Simulation summary

NiAs-type MoN (P63/mmc), +0.75% biaxial strain in the (11-20) plane
functional: rSCAN
density of electronic states g(E) within roughly 0.2 eV on either side of the Fermi level: 0.472 states/eV per atom
average electron speed at the Fermi level: 6.945 10⁵ m/s